1. Mg3Al2Pb10S15 (space group P1), near configuration: PBEsol minimum distance between the two aluminum atoms 3.849 Å
2. USb2 (space group P4/nmm), Ge_Sb defect (5-fold site), on 1 of 16 sublattice sites: r²SCAN DOS near EF (about ±0.4 eV) 0.915 states/eV per atom, degree of spin polarisation around EF 0.70 %, total spin moment per cell 0.528 μB, maximum site-projected spin moment 2.150 μB
3. TiNb4Ge3(101) surface (space group I4/mcm), slab thickness = 11.2 Å: PET-OMAD-S (machine-learned potential) γ_surf 2.00 J/m²
4. BiSeI (space group Pnma), Br substituting for I, 1 in 8: r²SCAN cell length a 8.926 Å, lattice parameter b 4.244 Å, cell parameter along the c axis 10.99 Å, mean distance between the dopant and its 2 nearest neighbours 3.037 Å, lattice volume change on a per-atom basis -0.981 %